Computed values

Sr3Nb2O8 (R-3)
functional: r²SCAN+rVV10
formation energy: -3.2 eV/atom

CaNb₂Tc₃ (#123)
functional: DFT-r2SCAN
density: 8.19 g/cm³
energy above competing phases: 288 meV/atom
cohesive energy: 5.62 eV/atom
states at Fermi level: 0.96 per eV per atom